4H-carborundum, nearest-neighbor B(Si)–Mg(Si) pair, 4H polytype, charge 0, spin 3/2, on the quasi-cubic site of Si and the quasi-cubic site of Si, about C1 symmetry, nucleus: Si with 4 C at 1.88 to 1.90 Å, 1.88 Å from the atom with the most spin
functional: PBEsol on HSE06 geometries
remark: the ground state is unsure; the isotropic part lacks core polarization
Fermi-contact hyperfine coupling a for silicon-29: 8.35 MHz
axial component b of the ²⁹Si hyperfine tensor (A∥ = a + 2b): -0.52 MHz